Simulation summary

diamond cubic Si, boron–vacancy pair (B_Si–V_Si), charge 0, spin 1/2, about Cs symmetry, nucleus: Si with 3 Si at 2.34 Å, with the most spin by DD-PBE0 on HSE06 geometries (remark: the isotropic part lacks core polarization) → isotropic part of the ²⁹Si hyperfine tensor -248 MHz, ²⁹Si dipolar hyperfine coupling T (A∥ = a_iso + 2T) -51.2 MHz